Computed values

At the vdW-DF-cx level, K2PdF4 [I4/mmm] shows a computed band-gap energy of 0.00 eV.
At the GW (G₀W₀@PBE) level, ZnSiO3 [R32] (+3.6% uniaxial strain along [0001]) shows a computed band-gap energy of 4.86 eV.
According to PBE0@PBE, monoclinic ordered Mg0.5Zn0.5SiO3 [Cm] has a computed band-gap energy of 6.39 eV.
According to LDA, monoclinic Al2 N4 Sc1 Y1 [P2/m] (-1% equibiaxial strain in (001)) has a computed band-gap energy of 0.43 eV.
According to HSE, orthorhombic Ta2O5 (tantala) [Cmmm] has a computed band-gap energy of 3.51 eV. In the lab, Ta2O5 (phase not stated) shows a band gap of 3.9 eV.
At the GGA-PBE level, orthorhombic Ir1 Pt1 Ta1 W1 [Pmm2] shows a computed band-gap energy of 0.00 eV.
At the MS2 level, rhombohedral ordered Na0.5Li0.5NbO3 [R3] shows a computed band-gap energy of 3.47 eV.
At the GGA-PBEsol level, Ti2InC MAX phase (uniaxially strained by +2.25% along [11-20]) shows a computed band-gap energy of 0.00 eV. Experiment gives unstrained Ti2InC (P63/mmc) a band gap of 0 eV (a metal, no gap).
According to PBE+D3(BJ), Cd2AsI [R3m] (on the lattice of Cd2AsBr) has a computed band-gap energy of 0.00 eV.
At the PBE+D3(BJ) level, vaterite calcium carbonate (Ama2 model) shows a computed band-gap energy of 4.60 eV.
At the HSE06@PBE level, monoclinic ordered LiTa0.5Nb0.5O3 [C2] (+1% equibiaxial strain in (100)) shows a computed band-gap energy of 5.78 eV.
According to GGA-PBE, monoclinic Ag1 S2 Ti1 [C2/m] has a computed band-gap energy of 0.00 eV.